Calculated properties

Compound  Symmetry  Case  Functional  Result
Sr2Pd4Sn3Sb  P-4m2  121Sb Mössbauer spectrum  r2SCAN  isomer shift against InSb (Sb) 0.19 mm/s; quadrupole coupling (Sb) 7.96 mm/s; field gradient Vzz (Sb) -18.1 ×10²¹ V/m²; field gradient's asymmetry (Sb) 0.00
trigonal SmPbRbBr6  P-31c  -  r2SCAN+rVV10  hole mass (in the ab plane) 9.5 m_e; hole mass (along c) 8.9 m_e
monoclinic NiNSe  P21/c  -  r2SCAN+rVV10  permittivity at 633 nm (ε1) 0.78; permittivity at 633 nm (ε2) 9.9
CaMgIn  I4/mmm  -  r2SCAN  interband ε2 (3 eV) 6.8; interband ε2 (5 eV) 3.8
tetragonal PdGd2BaO5  P4/mbm  -  r2SCAN  shear modulus 65.2 GPa; Young's modulus 170 GPa; Poisson ratio 0.30; density 8.25 g/cm³; hydrostatic bulk modulus 141 GPa; universal anisotropy index 0.25
HoTaO4  P2/c  -  r2SCAN  bulk modulus 164 GPa
orthorhombic TaNd3O7  C2221  -  r2SCAN  electrons per atom (filled shells, Nd 5d) 1.2; band centre from the valence band top (filled shells, Nd 5d) -2.28 eV; electrons per atom (filled shells, Ta 5d) 2.3; band centre from the valence band top (filled shells, Ta 5d) -3.69 eV; electrons per atom (filled shells, O 2p) 4.9; band centre from the valence band top (filled shells, O 2p) -1.90 eV
trigonal Pd2AcLaP2  P-3m1  -  r2SCAN  nearest neighbours (Pd–P) 2.49 Å; nearest neighbours (La–P) 3.17 Å; nearest neighbours (Ac–Pd) 3.26 Å